DFT results

With r2SCAN+rVV10, we obtain for Al0.67Sc0.33N (wurtzite), Y content 16.7% of cation sites ((0001) film, +2% biaxial strain, one Al24Sc16Y8N48 SQS) a (σxx + σyy)/2 with z along the plane normal, tensile positive of 3.8 GPa.